Calculated properties

We ran r2SCAN+rVV10 on the cesium cobalt chromium sulfide Cs₂CoCrS₄ [Fddd] and found that its electron effective mass me* along the a direction is 2.3 m_0, its effective electron mass in the b direction is 9.7 m_0 and its conduction-band effective mass along c is 23 m_0. We ran r2SCAN+rVV10 on Rb2KSn2Cl7 [C2/m] and found that its effective electron mass in the b direction is 0.31 m_0, its electron m* at 20° relative to the a axis is 2.0 m_0 and its effective mass of electrons at an angle of 20° to the normal of the ab plane is 3.3 m_0. When the nickel aluminum oxide NiAl₂O₄ [Cm] is calculated with r2SCAN+U, the effective electron mass in the b direction is 6.9 m_0. We ran DFT (r2SCAN) on the magnesium zirconium nitride MgZrN₂ [R3̄m] and found that its in-plane (ab) electron effective mass is 0.38 m_0 and its conduction-band effective mass along c is 0.41 m_0. When CePH [P63/mmc] is calculated with DFT (r2SCAN), the in-plane (ab) electron effective mass is 5.7 m_0 and the conduction-band effective mass along c is 0.90 m_0. When C₁₆H₁₆ClNO₂S [P1̄] is calculated with r2SCAN+rVV10, the electron effective mass along an axis tilted 15 degrees from [111̄] is 2.0 m_0, the electron effective mass along an axis tilted 18 degrees from [11̄1̄] is 6.5 m_0 and the me* at 20° from the (100) plane normal is 28 m_0. We ran DFT (r2SCAN) on LiNd₂HO₃ [Immm] and found that its electron effective mass me* along the a direction is 0.42 m_0, its effective electron mass in the b direction is 0.49 m_0 and its conduction-band effective mass along c is 0.89 m_0. We ran DFT (r2SCAN) on ScNbO4 [C2/m] and found that its effective electron mass in the b direction is 0.66 m_0, its effective mass of electrons at an angle of 29° to the normal of the ab plane is 1.2 m_0 and its electron m* at 29° relative to the a axis is 2.3 m_0. We ran DFT (r2SCAN) on Th₂N₂Se [P3̄m1] and found that its in-plane (ab) electron effective mass is 0.57 m_0 and its conduction-band effective mass along c is 0.74 m_0. We ran r2SCAN+rVV10 on P [C2/m] and found that its effective mass of electrons at an angle of 33° to the normal of the ab plane is 0.38 m_0, its effective electron mass in the b direction is 0.56 m_0 and its electron m* at 33° relative to the a axis is 2.3 m_0. Measurements on P (black phosphorus, Cmce) find an electron mass of 0.33 m_e (single crystal, cyclotron mass, field perpendicular to ac plane, 10.4 meV, cyclotron resonance). We ran r2SCAN+rVV10 on the rubidium silver thorium selenide RbAgThSe₃ [Cmcm] and found that its electron effective mass me* along the a direction is 0.67 m_0, its effective electron mass in the b direction is 1.3 m_0 and its conduction-band effective mass along c is 2.8 m_0. We ran r2SCAN+rVV10 on CdS6I2 [C2/m] and found that its effective electron mass in the b direction is 0.37 m_0, its effective electron mass at 23° to the c direction is 0.65 m_0 and its effective mass of electrons in the [101] direction is 2.2 m_0. We ran r2SCAN+U on the lithium chromium osmium oxide Li₄CrOsO₆ [C2] and found that its effective electron mass in the b direction is 5.0 m_0 and its electron effective mass me* along the a direction is 5.1 m_0. We ran r2SCAN+rVV10 on C₆H₈O₆ [P2₁] and found that its effective electron mass in the b direction is 2.7 m_0, its effective mass of electrons at an angle of 7° to the normal of the ab plane is 6.8 m_0 and its electron m* at 7° relative to the a axis is 9.4 m_0. We ran r2SCAN+rVV10 on RbTl₂AsBr₆ [R3̄] and found that its in-plane (ab) electron effective mass is 1.5 m_0 and its conduction-band effective mass along c is 1.1 m_0. We ran r2SCAN+rVV10 on the barium niobium sulfide Ba₁₁Nb₆S₂₈ [P1] and found that its electron m* at 4° relative to the a axis is 0.60 m_0, its me* at 3° from b is 0.83 m_0 and its effective mass of electrons at an angle of 2° to the normal of the ab plane is 2.2 m_0. We ran DFT (r2SCAN) on the sodium neptunium sulfide NaNp₅S₈ [I4̄] and found that its in-plane (ab) electron effective mass is 5.5 m_0 and its conduction-band effective mass along c is 3.5 m_0. When the europium hydride EuH₂ [Pnma] is calculated with DFT (r2SCAN), the effective electron mass in the b direction is 0.66 m_0, the electron effective mass me* along the a direction is 0.86 m_0 and the conduction-band effective mass along c is 1.3 m_0. We ran DFT (r2SCAN) on the lanthanum technetium oxide La₂TcO₅ [I4/m] and found that its in-plane (ab) electron effective mass is 8.5 m_0 and its conduction-band effective mass along c is 6.0 m_0. When Cu₂CdI₃Br [Cm] is calculated with r2SCAN+rVV10, the effective electron mass in the b direction is 0.23 m_0, the effective electron mass at 9° to the c direction is 0.26 m_0 and the me* at 9° from the (100) plane normal is 0.28 m_0. When Ba2CuTeO6 [I4/mmm] is calculated with DFT (r2SCAN), the in-plane (ab) electron effective mass is 1.6 m_0 and the conduction-band effective mass along c is 9.4 m_0. When (NO)(BrOF₄) [Pnma] is calculated with r2SCAN+rVV10, the effective electron mass in the b direction is 4.8 m_0 and the conduction-band effective mass along c is 12 m_0. When the rubidium vanadium bromide Rb₃V₂Br₉ [P6₃/mmc] is calculated with r2SCAN+U+rVV10, the in-plane (ab) electron effective mass is 1.9 m_0 and the conduction-band effective mass along c is 1.4 m_0. We ran DFT (r2SCAN) on the calcium palladium fluoride CaPdF₄ [I4̄m2] and found that its in-plane (ab) electron effective mass is 1.6 m_0 and its conduction-band effective mass along c is 8.4 m_0. We ran r2SCAN+rVV10 on the lead magnesium bromide PbMg₃Br₈ [R3̄m] and found that its in-plane (ab) electron effective mass is 0.42 m_0 and its conduction-band effective mass along c is 23 m_0. When LiBaNpSe3 [Cmcm] is calculated with r2SCAN+rVV10, the electron effective mass me* along the a direction is 0.30 m_0, the conduction-band effective mass along c is 0.57 m_0 and the effective electron mass in the b direction is 0.58 m_0. We ran DFT (r2SCAN) on the yttrium cobalt sulfide YCoS₃ [Pnma] and found that its effective electron mass in the b direction is 0.89 m_0, its conduction-band effective mass along c is 0.95 m_0 and its electron effective mass me* along the a direction is 1.7 m_0. When Sr2MgSb2 [Cmc21] is calculated with r2SCAN+rVV10, the electron effective mass me* along the a direction is 0.15 m_0, the conduction-band effective mass along c is 0.71 m_0 and the effective electron mass in the b direction is 0.79 m_0. We ran r2SCAN+U on the calcium cobalt titanium oxide Ca₂CoTiO₆ [P2₁/c] and found that its effective electron mass in the b direction is 2.0 m_0, its me* at 23° from the (100) plane normal is 2.1 m_0 and its electron effective mass along an axis tilted 4 degrees from [101̄] is 9.5 m_0. When C20H8F6O6 [P-1] is calculated with r2SCAN+rVV10, the electron effective mass along an axis tilted 3 degrees from [110] is 3.4 m_0 and the electron effective mass along an axis tilted 17 degrees from [11̄0] is 33 m_0. We ran r2SCAN+rVV10 on KTcH₂F₈ [P1̄] and found that its me* at 11° from the (100) plane normal is 45 m_0. We ran r2SCAN+rVV10 on the tantalum bromide Ta₃Br₇ [Cmce] and found that its electron effective mass me* along the a direction is 6.4 m_0, its effective electron mass in the b direction is 7.4 m_0 and its conduction-band effective mass along c is 8.8 m_0.